Computed values

formula	case	method	Voronoi spin population of the atom [electrons]
diamond cubic silicon	interstitial iridium, charge 0, spin 1/2, about Cs symmetry, nucleus: Ir with 6 Si at 2.33 to 2.44 Å, part of the defect, 2.33 Å from the atom with the most spin	r2SCAN on HSE06 geometries	0.151